First-principles data

- Pa3B2C4 [Immm, orthorhombic]: r2SCAN mean interband ε″ (800–2500 nm) 21
- Pt12AgSb3 [P4/mmm, tetragonal]: r2SCAN mean interband ε″ (800–2500 nm) 35
- MgPd6As2 [C2/m, monoclinic]: r2SCAN mean interband ε″ (800–2500 nm) 42
- La5Y3Se8 [R-3m, rhombohedral]: r2SCAN+rVV10 mean interband ε″ (800–2500 nm) 4.2
- ScTiB3 [Cmcm, orthorhombic]: r2SCAN mean interband ε″ (800–2500 nm) 18
- La2Ni3CuAs4 [P-4m2, tetragonal]: r2SCAN mean interband ε″ (800–2500 nm) 30
- Ba2Ga5Ge [Cmcm]: r2SCAN mean interband ε″ (800–2500 nm) 27
- Hf2VRu5B2 [P4/mbm, tetragonal]: r2SCAN mean interband ε″ (800–2500 nm) 17
- Co2NiInC [P4/mmm, tetragonal]: r2SCAN mean interband ε″ (800–2500 nm) 23
- SrAg2Ge2 [I4/mmm, tetragonal]: r2SCAN mean interband ε″ (800–2500 nm) 15
- ZrTiPt6 [P4/mmm, tetragonal]: r2SCAN mean interband ε″ (800–2500 nm) 25
- Sr2Pt2Sb [Immm, orthorhombic]: r2SCAN+rVV10 mean interband ε″ (800–2500 nm) 13
- Y3RhPtIn3Ge [P-6]: r2SCAN mean interband ε″ (800–2500 nm) 22
- TaPt9Zn2 [P4/mmm, tetragonal]: r2SCAN mean interband ε″ (800–2500 nm) 34
- Zr4Ni3Al16 [P4/mmm, tetragonal]: r2SCAN mean interband ε″ (800–2500 nm) 39
- ZrNiRh2 [P4/mmm, tetragonal]: r2SCAN mean interband ε″ (800–2500 nm) 32
- Pd8Sn2B [Immm, orthorhombic]: r2SCAN mean interband ε″ (800–2500 nm) 35
- Fe2Co [Cmmm]: r2SCAN mean interband ε″ (800–2500 nm) 25
- Ti5MoBi2 [I4/mmm, tetragonal]: r2SCAN mean interband ε″ (800–2500 nm) 32
- LaNiSn [Pnma, orthorhombic]: r2SCAN mean interband ε″ (800–2500 nm) 24
- Ti2Cu3Si [P63/mmc, hexagonal]: r2SCAN mean interband ε″ (800–2500 nm) 41
- La3RhGa3Sn2 [P-62m, hexagonal]: r2SCAN mean interband ε″ (800–2500 nm) 25
- MnRh4Al3 [I4/mmm, tetragonal]: r2SCAN mean interband ε″ (800–2500 nm) 24
- Ca2Au9Zn3 [C222, orthorhombic]: r2SCAN mean interband ε″ (800–2500 nm) 37
- YCuP2 [P4/nmm, tetragonal]: r2SCAN mean interband ε″ (800–2500 nm) 15
- Rh3Te2 [Ibam, orthorhombic]: r2SCAN mean interband ε″ (800–2500 nm) 34
- MgZrCu [I4mm, tetragonal]: r2SCAN mean interband ε″ (800–2500 nm) 25
- Nb3W13 [Amm2, orthorhombic]: r2SCAN mean interband ε″ (800–2500 nm) 28
- Cu5Au7Sn [Imm2, orthorhombic]: r2SCAN mean interband ε″ (800–2500 nm) 57
- CuAu6In [P4/mmm, tetragonal]: r2SCAN mean interband ε″ (800–2500 nm) 17
- TiCoRhIr [Pmmm, orthorhombic]: r2SCAN mean interband ε″ (800–2500 nm) 44
- HfZr4Ru5 [P4/mmm, tetragonal]: r2SCAN mean interband ε″ (800–2500 nm) 29